DFT results

1. slab model of the orthorhombic Pca21 Hf0.5Zr0.5O2 (111) surface (free-standing, 4 cation layers), polar axis c, Hf and Zr in alternate planes, with 1 × (F⁻ added on the positive face and O replaced by F on the negative face) per 45 Å² cell: r2SCAN+rVV10 (remark: not checked against measurements) average bond length of 2-fold coordinated F at the negative polar surface 2.17 Å, Bader charge averaged over F atoms bound to 2 cations on the face with negative polarization charge -0.78 e, average bond length of 2-fold coordinated O at the negative polar surface 1.99 Å, Bader charge averaged over O atoms bound to 2 cations on the face with negative polarization charge -1.26 e, average bond length of 3-fold coordinated O at the negative polar surface 2.15 Å, Bader charge averaged over O atoms bound to 3 cations on the face with negative polarization charge -1.33 e
2. fluorinated monoclinic HfO2(-111) with a surface F density of 18.3 × 10¹⁴ cm⁻², C atom (bonded to H and 2 C) of intact adsorbed hexafluoroacetylacetone (enol), coverage 0.76 per nm²: r2SCAN on r2SCAN+rVV10 geometries (remark: the surface is metastable, as it has a lower form; a bond of the surface opens) Bader charge on C in the ground state 0.24 e, net Bader charge of the core-ionized carbon atom, core-hole charge included -1.23 e, adsorbate Bader electron gain in the core-hole state (overstates charge transfer) 0.09
3. wurtzite GaN [P63mc], N on Ga's site, charge 0, C3v symmetry, local vibrational mode: the 4th highest of 4 found about its light atoms, 2-fold degenerate, in a phonon gap: DFT (r2SCAN) (remark: the structure may be metastable in r2SCAN; further local modes may be missing; may depend on the cell's size and k-points) fraction of the mode's kinetic energy localized on the defect's N atom 0.27, share of the mode's kinetic energy (on an N 1.55 Å from the defect's N, the highest in share of 3 such) 0.17, share of the mode's kinetic energy (on an N 1.55 Å from the defect's N, the 2nd highest in share of 3 such) 0.16, share of the mode's kinetic energy (on an N 1.55 Å from the defect's N, the 3rd highest in share of 3 such) 0.16
4. the reaction MoCp(CO)2(NO)* → Mo(CO)2(NO)* + (Cp)* on Mo(110) precovered with 11.4 H per nm², 1.75 nm² cell: rev-vdW-DF2 (remark: DFT didn't follow the whole path) length of the breaking Mo-C bond in the transition state 3.52 Å, rigid-slab imaginary frequency at the first-order saddle point, given as a positive number 64 cm-1, transition-state net Bader charge of the adsorbate -2.95 e, ZPE difference between transition state and initial state -0.13 eV
5. α-Al2O3, W_i center, charge +1, spin 1/2, about Ci symmetry, nucleus: O with 4 Al at 1.87 to 2.14 Å and 1 W at 2.15 Å, 2.15 Å from the atom with the most spin, mean of 2 alike: hybrid DFT (HSE06) oxygen-17 hyperfine interaction tensor eigenvalue closest to zero 2.87 MHz, ¹⁷O principal hyperfine coupling constant (middle by magnitude) 3.72 MHz, ¹⁷O HFC principal value Aii (greatest in magnitude) -5.58 MHz, core-polarization contribution to the ¹⁷O isotropic hyperfine coupling constant 1.43 MHz
6. clean tungsten (110) surface, ordered monolayer of the thiol C12H23F3S (R-SH → RS* + ½ H2, R = 12,12,12-trifluorododecyl): BEEF-vdW on rev-vdW-DF2 geometries (remark: not checked against measurements; a small difference, which magnifies errors) ΔE per added molecule (3.54 → 4.04 molecules/nm², ΔE < 0 favorable) -2.7 eV, ΔE per added molecule (4.04 → 4.72 molecules/nm², ΔE < 0 favorable) -2.2 eV
7. Si2Cl6 adsorbed on non-crystalline SiO2 after drying, with strained, exposed Si atoms and 1.4 free OH per square nanometre, coverage 0.69 per nm², intact: ωB97M-V//r2SCAN+rVV10 (remark: the same calculation in r2SCAN+rVV10 missed its lab check; one small patch, and a learned potential made the glass; the surface is metastable, as it has a lower form; at best metastable, as a reacted form is lower in r2SCAN+rVV10) electronic adsorption energy ΔE_ads, exothermic negative -0.84 eV
8. amorphous In-Ga-Zn-O (In:Ga:Zn = 1:1:2), In atom (neighbours O at 2.13, 2.17, 2.17, 2.18, 2.21 and 2.31 Å; nearest metal Zn at 3.01 Å; 3.83 Å from the defect) at interstitial H (charge 0; as H on metal; nearest metals Zn at 1.7 Å, Zn at 2.0 Å, Ga at 2.6 Å, Ga at 3.3 Å and In at 3.3 Å): HSE06 on r2SCAN geometries (remark: a learned potential made the glass; the structure isn't a minimum in HSE06; this form is never the stable one in HSE06) s-orbital spin population in the atom's PAW sphere -0.003 electrons, p-orbital spin population in the atom's PAW sphere -0.002 electrons, l = 2 spin population in the atom's PAW augmentation sphere 0.001 electrons
9. single Rh-for-Ru substitution 1.3 Å under the terminating Al plane of RuAl(100): rev-vdW-DF2 height of Rh relative to the top atomic plane of the clean surface -1.27 Å, Δr(Rh) relative to the lattice site 0.01 Å, d_min(Rh–Al) 2.49 Å, d_min(Rh–Ru) 2.97 Å, partial charge on Rh from Bader analysis -2.17 e, maximum host-atom displacement 0.03 Å
10. wurtzite AlN, O_N–Ge_Al center, in its lowest form at each charge: hybrid DFT (HSE06) (remark: the pair may not be bound; not checked against measurements) lowest principal value of the force dipole tensor at defect charge q = +2, Fermi level at the top of the valence band (positive when it dilates the crystal) -5.7 eV, intermediate principal double-force moment of the defect (elastic dipole, positive = expansive), charge +2, Fermi level at the top of the valence band -5.7 eV, P_max(q = +2, EF = E_VBM), largest eigenvalue of the elastic dipole tensor (positive = expansion) 12.8 eV
11. free pair of neutral indium atoms, lowest electronic state found, relative to the separate atoms: scalar-relativistic CCSD(T) (remark: not checked against measurements) interatomic potential energy U(r) at r = 2.6 Å -0.926 eV
12. gaseous RhO⁻, triplet, anion of: rhodium monoxide: r2SCAN-D4//ωB97X-D3(BJ) (remark: the singlet is spin-contaminated, so the true gap is probably about twice this) relative electronic energy of the singlet (triplet = 0) 0.31 eV